Calculated properties

TaZr (space group P4/nmm); r2SCAN meta-GGA; minimum Ta–Ta interatomic distance 2.79 angstrom; NN Zr–Ta separation 3.01 angstrom
AlCu4Ga3Y2 (space group P-4m2); r2SCAN meta-GGA; NN Cu–Ga separation 2.37 angstrom; NN Cu–Al separation 2.46 angstrom; NN Y–Ga separation 3.11 angstrom